Formula; Space group; Method; Result
triclinic Al2Ga5Zn2; P-1; DFT-r2SCAN; "number of electrons in occupied 3d states per Zn atom 9.9; Zn 3d-band center vs. E_F (occupied states) -7.84 eV; number of electrons in occupied 4s states per Ga atom 1.2; Ga 4s-band center vs. E_F (occupied states) -5.88 eV; number of electrons in occupied 4p states per Ga atom 2.1; Ga 4p-band center vs. E_F (occupied states) -4.13 eV"
monoclinic Ag2PtBa3; P2/m; DFT-r2SCAN; "number of electrons in occupied 5p states per Ba atom 6.0; Ba 5p-band center vs. E_F (occupied states) -14.20 eV; number of electrons in occupied 5d states per Pt atom 9.5; Pt 5d-band center vs. E_F (occupied states) -2.98 eV; number of electrons in occupied 4d states per Ag atom 9.9; Ag 4d-band center vs. E_F (occupied states) -4.75 eV"
hexagonal Al6Ga2Mn; P-62m; DFT-r2SCAN; "number of electrons in occupied 3d states per Mn atom 5.9; Mn 3d-band center vs. E_F (occupied states) -2.50 eV; number of electrons in occupied 4s states per Ga atom 1.1; Ga 4s-band center vs. E_F (occupied states) -6.33 eV; number of electrons in occupied 4p states per Ga atom 2.3; Ga 4p-band center vs. E_F (occupied states) -4.20 eV"
orthorhombic In5Cu2La; Immm; DFT-r2SCAN; "number of electrons in occupied 5s states per In atom 1.1; In 5s-band center vs. E_F (occupied states) -5.92 eV; number of electrons in occupied 5p states per In atom 2.2; In 5p-band center vs. E_F (occupied states) -3.57 eV"
monoclinic Mn5KCl12; P2_1/m; r2SCAN+U+rVV10; "number of electrons in occupied 3p states per K atom 6.0; K 3p-band center vs. E_F (occupied states) -11.94 eV; number of electrons in occupied 3d states per Mn atom 5.2; Mn 3d-band center vs. E_F (occupied states) -3.37 eV; number of electrons in occupied 3p states per Cl atom 5.6; Cl 3p-band center vs. E_F (occupied states) -2.73 eV"
monoclinic YTeO3F; P2_1/m; DFT-r2SCAN; "number of electrons in occupied 4d states per Y atom 1.1; band center ε_4d − E_VBM of occupied Y states -3.32 eV; number of electrons in occupied 5s states per Te atom 1.3; band center ε_5s − E_VBM of occupied Te states -7.83 eV; number of electrons in occupied 5p states per Te atom 1.9; band center ε_5p − E_VBM of occupied Te states -3.88 eV"
Pd3PtSi4; Pm; DFT-r2SCAN; "number of electrons in occupied 4d states per Pd atom 9.2; Pd 4d-band center vs. E_F (occupied states) -4.69 eV; number of electrons in occupied 5d states per Pt atom 8.9; Pt 5d-band center vs. E_F (occupied states) -4.98 eV; number of electrons in occupied 3p states per Si atom 2.7; Si 3p-band center vs. E_F (occupied states) -4.67 eV"
orthorhombic Fe2Sc3Ge3; Cmcm; DFT-r2SCAN; "number of electrons in occupied 4p states per Ge atom 3.3; Ge 4p-band center vs. E_F (occupied states) -3.12 eV"
tetragonal Bi4ZnPd15; P4/mmm; DFT-r2SCAN; "number of electrons in occupied 4d states per Pd atom 9.4; Pd 4d-band center vs. E_F (occupied states) -2.88 eV; number of electrons in occupied 3d states per Zn atom 10; Zn 3d-band center vs. E_F (occupied states) -7.09 eV; number of electrons in occupied 6s states per Bi atom 1.7; Bi 6s-band center vs. E_F (occupied states) -11.52 eV"
orthorhombic C7H4EuO5P; Pna2_1; r2SCAN+rVV10; "number of electrons in occupied 5d states per Eu atom 1.1; band center ε_5d − E_VBM of occupied Eu states -3.97 eV; number of electrons in occupied 4f states per Eu atom 6.2; band center ε_4f − E_VBM of occupied Eu states -1.35 eV; number of electrons in occupied 1s states per H atom 0.7; band center ε_1s − E_VBM of occupied H states -5.35 eV"
Pu2SeF4; R-3m; r2SCAN+U; "number of electrons in occupied 2p states per F atom 5.5; band center ε_2p − E_VBM of occupied F states -5.72 eV"
triclinic C8H14Cl5InN6O3; P-1; r2SCAN+rVV10; "number of electrons in occupied 5s states per In atom 0.8; band center ε_5s − E_VBM of occupied In states -6.38 eV; number of electrons in occupied 5p states per In atom 0.8; band center ε_5p − E_VBM of occupied In states -2.74 eV; number of electrons in occupied 2p states per C atom 2.3; band center ε_2p − E_VBM of occupied C states -5.64 eV"
tetragonal U2O2IBr; P4mm; r2SCAN+rVV10; "number of electrons in occupied 6d states per U atom 1.4; band center ε_6d − E_VBM of occupied U states -5.72 eV; number of electrons in occupied 5f states per U atom 3.2; band center ε_5f − E_VBM of occupied U states -0.48 eV; number of electrons in occupied 2p states per O atom 4.7; band center ε_2p − E_VBM of occupied O states -5.87 eV"
trigonal MnGeTeO6; P-31c; r2SCAN+U; "number of electrons in occupied 3d states per Mn atom 5.1; band center ε_3d − E_VBM of occupied Mn states -1.77 eV; number of electrons in occupied 4s states per Ge atom 0.6; band center ε_4s − E_VBM of occupied Ge states -8.32 eV; number of electrons in occupied 4p states per Ge atom 0.9; band center ε_4p − E_VBM of occupied Ge states -5.34 eV"
cubic InFe4Y; F-43m; DFT-r2SCAN; "number of electrons in occupied 4d states per Y atom 2.5; Y 4d-band center vs. E_F (occupied states) -2.33 eV; number of electrons in occupied 3d states per Fe atom 6.7; Fe 3d-band center vs. E_F (occupied states) -2.48 eV; number of electrons in occupied 5s states per In atom 1.2; In 5s-band center vs. E_F (occupied states) -6.31 eV"
monoclinic AuSc2Si2; C2/m; DFT-r2SCAN; "number of electrons in occupied 3d states per Sc atom 1.9; Sc 3d-band center vs. E_F (occupied states) -1.96 eV; number of electrons in occupied 5d states per Au atom 9.5; Au 5d-band center vs. E_F (occupied states) -6.04 eV; number of electrons in occupied 3p states per Si atom 3.2; Si 3p-band center vs. E_F (occupied states) -3.54 eV"